DFT results

Hf3TiN4 (Cmmm), neutral Ti vacancy, 32-atom cell, from the pure elements by PET-OMat-S (machine-learned potential) → E_form 1.96 eV
calcium indium antimonide Ca4InSb (P4/mmm, tetragonal), tin on the antimony site (Sn(Sb)), 1 in 4 by r²SCAN+D3(BJ)-ATM → density of states N(E) averaged over approximately E_F ± 0.4 eV 0.455 states/eV per atom
Ca3Cu4Si2 (C2/m), (010) surface, 6.0 Å film by DFT (r2SCAN) → average nearest-neighbour interatomic distance 2.522 Å, vertical distance between the film's topmost and bottommost nuclei 4.275 Å, shortest nearest-neighbor distance 2.266 Å
Al7As2Sb5 (R3m, rhombohedral), mercury on the aluminum site (Hg(Al)) (site 3 of 7), 1 in 21 by hybrid DFT (HSE06) (remark: doubtful: the cell isn't fully relaxed) → theoretical maximum bandgap in the neighbourhood of the Fermi energy 1.084 eV, theoretical HOMO-LUMO gap 0.000 eV
Mg-Pt-Ga compound Mg6PtGa2 (P-62m, hexagonal) by DFT (PBEsol) → Hill-averaged shear modulus G_H 26.66 GPa, Hill-averaged Young's modulus 68.46 GPa, c11 109.4 GPa, c12 33.67 GPa, c13 42.54 GPa, c33 51.26 GPa
Al4Zr4TeSe3 (I4mm) by DFT (r2SCAN) → cell volume per atom 21.4 Å^3/atom
MgZrAg (P4/nmm), (100) surface, 11.5 Å film by rMS-RPBEl → work function φ 3.30 eV
Hf-Ru-In compound Hf6RuIn2 (P-62m, hexagonal), silver on the indium site (Ag(In)), 1 in 6 by DFT (LDA) (remark: doubtful: it includes the strain energy of another functional's geometry) → ΔE_sub 1.02 eV
V-Rh compound V4Rh5, (100) slab, about 8 Å thick ({110} on the underlying cubic axes), with Ir for the outermost Rh by DFT (PBEsol) → average nearest-neighbour interatomic distance 2.485 Å, thickness t measured between outermost atomic centres 6.634 Å, d_NN between a substituted site and the rest of the film 2.384 Å
hafnium vanadium carbide Hf2VC3 (P-3m1, trigonal), germanium on the carbon site (Ge(C)) (next to 3 Hf and 3 V), 1 in 12 by hybrid DFT (HSE06) (remark: doubtful: it includes the strain energy of another functional's geometry) → ΔE_sub 2.06 eV
gold silver germanide Au6Ag2Ge (Cmmm, orthorhombic), (010) facet, 14.1 Å film by r²SCAN+SOC → E_surf 1.02 J/m^2
Ta-Ru-Cu compound Ta3Ru4Cu (Pmmm, orthorhombic), neutral copper-on-tantalum antisite defect (Cu(Ta)) (8-fold site), 32-atom cell, from the pure elements by DFT (PBEsol) → E_form 0.92 eV
Sr-Co-Ni compound SrCoNi2 (R-3m, rhombohedral), (11-20) facet, 8.0 Å film by MACE-MPA-0 (machine-learned potential) → E_surf 1.30 J/m^2
La2GeI2 (R-3m, rhombohedral) by r²SCAN+D3(BJ) (remark: doubtful) → direction-averaged hole mass m_h (harmonic mean) 0.597 m_0
In-Sn compound In8Sn3 (C2/m, monoclinic), (100) facet, 5.1 Å film by DFT (r2SCAN) → work function φ 4.17 eV
Ta-V-Pt compound Ta3V3Pt2 (R32, rhombohedral) by MACE-MPA-0 (machine-learned potential) → formation energy -0.44 eV/atom
titanium molybdenum carbide Ti4MoC5 (R-3m, rhombohedral), zirconium on the titanium site (Zr(Ti)) (site 1 of 2), 8.33% Zr by hybrid DFT (HSE06) (remark: doubtful: the cell isn't fully relaxed) → density of states N(E) averaged over approximately E_F ± 0.4 eV 0.154 states/eV per atom
FeCoNi3 (Cm) by DFT (r2SCAN) → calculated density 8.916 g cm⁻³, average nearest-neighbour interatomic distance 2.443 Å, a-axis length 7.771 Å, lattice parameter b 3.526 Å, lattice parameter c 5.493 Å, interaxial angle β in the conventional cell 134.0 degrees
Mn5Si3-type Y5Si3, potassium on the yttrium site (K(Y)) (15-fold site), 1 in 20 by DFT (PBEsol) → ΔE_sub 2.75 eV
Ag-Al compound Ag2Al (P4/nmm, tetragonal), (100) facet, 8.6 Å film by hybrid DFT (HSE06) → theoretical band-gap energy 0.00 eV
magnesium hafnium arsenide MgHfAs2 (R3m, rhombohedral), selenium on the arsenic site (Se(As)) (site 1 of 2), 1 in 32 by r²SCAN+D3(BJ) → density of states N(E) averaged over approximately E_F ± 0.4 eV 0.211 states/eV per atom
Au2Ag (Cmcm), (100) surface, 6.1 Å film by hybrid DFT (HSE06) (remark: doubtful) → density of states N(E) averaged over approximately E_F ± 0.2 eV 0.260 states/eV per atom
L12 FePd3 (Pm-3m), In substituting for Pd, 1 in 24 by DFT (r2SCAN) → a-axis length 3.875 Å, doped-site bond distance d_avg, averaged over the 12 nearest neighbours 2.779 Å, volumetric strain based on volume per atom 1.151 %
Pb6Sn2Te3SSe4 (Cm) by DFT (r2SCAN) → calculated density 7.436 g cm⁻³, average nearest-neighbour interatomic distance 2.971 Å, a-axis length 28.94 Å, lattice parameter b 4.423 Å, lattice parameter c 7.744 Å, interaxial angle β in the conventional cell 94.93 degrees